DFT results

Compound  Space group  Theory  Result
Si: silicon with 1 Ge and 1 P added, and 3 Si removed, in charge state −2, structure 1665ce  -  Ours   (PBEsol)  E_rel (start = 0) -0.28 eV
La2In  P63/mmc  DFT (r2SCAN)  maximum on-site magnetic moment 0.39 Bohr magnetons; unsigned degree of spin polarisation at E_F 60 %